Simulation summary

Compound	Symmetry	Case	Theory	Remark	Result
Ti5NbCo6	Immm	(001) surface, 11.7 Å film	r²SCAN+rVV10	-	DOS within ~0.2 eV of EF 1.148 states/eV per atom
TiCoPtGa	I-4m2	(100) surface, 7.7 Å film	HSE	-	calculated energy gap 0.00 eV
β-Al2TiO5	Cmcm	Sn substituting for Al, 1 in 12	r²SCAN+D3(BJ)	-	energy of substitution 5.80 eV
FeCoPtNi	No. 119	-	PET-OMat-S (machine-learned potential)	-	lowest zone-center optical phonon frequency (negative if imaginary) 152.5 cm^-1
HfMnPd₆	No. 194	vanadium dopant on a Mn site, 1 in 4	r²SCAN	-	DOS within ~0.4 eV of EF 0.599 states/eV per atom; spin polarization near the Fermi level 14.56 %; net spin magnetisation per cell 13.38 μB; largest on-site spin moment 4.298 μB
Ti3Te	Pm-3n	neutral Ti vacancy, 32-atom cell	r²SCAN+SOC	-	DOS within ~0.4 eV of EF 1.207 states/eV per atom
Pb₂MgGeSe₂S₂	No. 5	-	HSE	-	mean bond length at the S site for 6-fold coordination 2.874 Å; mean bond length at the Se site for 6-fold coordination 2.926 Å
HgI₂	No. 141	atomically thin sheet, 2 layers	rVV10	-	ionization energy 6.22 eV
Mg₁₀Zn₂Sc	No. 1	close pair	HSE	-	DOS within ~0.4 eV of EF 0.331 states/eV per atom
Fr₄AuBr₃	No. 65	Cu_Au, 1 in 4	r²SCAN+D3(BJ)-ATM	doubtful: it includes the strain energy of another functional's geometry	energy of substitution 1.83 eV
Y2PdAuAl4	Amm2	(010) surface, 4.3 Å film	r²SCAN	-	DOS within ~0.2 eV of EF 0.634 states/eV per atom
La4CSe3	P2/c	(110) surface, 10.7 Å film	r²SCAN	-	γ_surf 0.82 J/m^2